Calculations on Cu–0.3 at.% In alloy (80 nm grain size, Σ5(310) GBs) with PBE segregation energy in McLean's isotherm yield an intragranular solute concentration of 0.157 at%.
Calculations on Al–0.1 at.% Y alloy (200 nm grain size, Σ5(310) GBs) with PBE segregation energy in McLean's isotherm yield an intragranular solute concentration of 0.036 at%.